Formula	Symmetry	Functional	Result
Y4PSe3	I4/mmm, no. 139	DFT (r2SCAN)	electrons per atom (filled shells, Y 4d) 2.1; electrons per atom (filled shells, P 3p) 4.0; band centre from the Fermi level (filled shells, P 3p) -3.56 eV; electrons per atom (filled shells, Se 4p) 4.6; band centre from the Fermi level (filled shells, Se 4p) -5.18 eV
PaBiSrO2	I4mm, no. 107	DFT (r2SCAN)	electrons per atom (filled shells, Bi 6s) 1.7; band centre from the valence band top (filled shells, Bi 6s) -10.64 eV; electrons per atom (filled shells, Bi 6p) 3.9; band centre from the valence band top (filled shells, Bi 6p) -2.00 eV; electrons per atom (filled shells, Pa 6d) 1.9; band centre from the valence band top (filled shells, Pa 6d) -5.07 eV
Ru2ScSb	Fm-3m, no. 225	DFT (r2SCAN)	electrons per atom (filled shells, Sb 5p) 3.2; band centre from the Fermi level (filled shells, Sb 5p) -5.52 eV
AuHf6As2	P-62m, no. 189	DFT (r2SCAN)	electrons per atom (filled shells, As 4p) 3.7; band centre from the Fermi level (filled shells, As 4p) -4.23 eV
PdAu2Ga3	Pmc21	DFT (r2SCAN)	electrons per atom (filled shells, Pd 4d) 9.3; band centre from the Fermi level (filled shells, Pd 4d) -3.89 eV; electrons per atom (filled shells, Au 5d) 9.6; band centre from the Fermi level (filled shells, Au 5d) -5.35 eV; electrons per atom (filled shells, Ga 4s) 1.2; band centre from the Fermi level (filled shells, Ga 4s) -6.74 eV
Zn4LaCa	Immm, no. 71	DFT (r2SCAN)	electrons per atom (filled shells, La 5d) 3.1; band centre from the Fermi level (filled shells, La 5d) -1.82 eV; electrons per atom (filled shells, La 4f) 0.2; band centre from the Fermi level (filled shells, La 4f) -1.09 eV; electrons per atom (filled shells, Zn 3d) 10; band centre from the Fermi level (filled shells, Zn 3d) -7.27 eV
Nb2PS10	P21212, no. 18	r2SCAN+rVV10	electrons per atom (filled shells, Nb 4d) 4.0; band centre from the valence band top (filled shells, Nb 4d) -3.17 eV; electrons per atom (filled shells, P 3p) 2.8; electrons per atom (filled shells, S 3p) 4.3; band centre from the valence band top (filled shells, S 3p) -3.76 eV
Na5P3O10 (pentasodium triphosphate)	C2/c, no. 15	DFT (r2SCAN)	electrons per atom (filled shells, P 3p) 1.1; band centre from the valence band top (filled shells, P 3p) -4.82 eV; electrons per atom (filled shells, O 2p) 5.1; band centre from the valence band top (filled shells, O 2p) -2.42 eV
PdBa2Ge2	C2/m, no. 12	DFT (r2SCAN)	electrons per atom (filled shells, Ba 5p) 6.0; band centre from the Fermi level (filled shells, Ba 5p) -13.71 eV; electrons per atom (filled shells, Pd 4d) 9.5; band centre from the Fermi level (filled shells, Pd 4d) -2.83 eV; electrons per atom (filled shells, Ge 4s) 1.6; band centre from the Fermi level (filled shells, Ge 4s) -8.07 eV
Fe3PaB4O12	P1, no. 1	r2SCAN+U	electrons per atom (filled shells, Fe 3d) 6.0; band centre from the valence band top (filled shells, Fe 3d) -4.61 eV; electrons per atom (filled shells, Pa 6d) 1.5; band centre from the valence band top (filled shells, Pa 6d) -6.05 eV; electrons per atom (filled shells, Pa 5f) 1.4; band centre from the valence band top (filled shells, Pa 5f) -4.22 eV
La5Si2Sb2	Cmce	r2SCAN+rVV10	electrons per atom (filled shells, Sb 5s) 1.5; band centre from the Fermi level (filled shells, Sb 5s) -9.16 eV; electrons per atom (filled shells, Sb 5p) 3.7; band centre from the Fermi level (filled shells, Sb 5p) -2.39 eV
Mo2Sc2C3	C2/m, no. 12	DFT (r2SCAN)	electrons per atom (filled shells, Sc 3d) 1.8; band centre from the Fermi level (filled shells, Sc 3d) -2.66 eV; electrons per atom (filled shells, Mo 4d) 5.0; band centre from the Fermi level (filled shells, Mo 4d) -3.48 eV; electrons per atom (filled shells, C 2p) 3.3; band centre from the Fermi level (filled shells, C 2p) -3.85 eV
IrRhCrW	Pmmm, no. 47	DFT (r2SCAN)	electrons per atom (filled shells, Ir 5d) 7.9; band centre from the Fermi level (filled shells, Ir 5d) -3.71 eV
Rh9WSc2	P4/mmm, no. 123	DFT (r2SCAN)	electrons per atom (filled shells, Sc 3d) 1.8; band centre from the Fermi level (filled shells, Sc 3d) -2.45 eV; electrons per atom (filled shells, W 5d) 4.7; band centre from the Fermi level (filled shells, W 5d) -3.58 eV; electrons per atom (filled shells, Rh 4d) 8.2; band centre from the Fermi level (filled shells, Rh 4d) -2.74 eV
IrOsGd2P2O2	P-4m2, no. 115	DFT (r2SCAN)	electrons per atom (filled shells, Gd 5d) 1.4; band centre from the Fermi level (filled shells, Gd 5d) -4.76 eV; electrons per atom (filled shells, Gd 4f) 7.1; band centre from the Fermi level (filled shells, Gd 4f) -5.24 eV; electrons per atom (filled shells, Os 5d) 7.0; band centre from the Fermi level (filled shells, Os 5d) -3.48 eV
Zn3Pd2Ba	Cmcm, no. 63	DFT (r2SCAN)	electrons per atom (filled shells, Ba 5p) 6.0; band centre from the Fermi level (filled shells, Ba 5p) -13.98 eV; electrons per atom (filled shells, Pd 4d) 9.6; band centre from the Fermi level (filled shells, Pd 4d) -3.17 eV; electrons per atom (filled shells, Zn 3d) 10; band centre from the Fermi level (filled shells, Zn 3d) -7.39 eV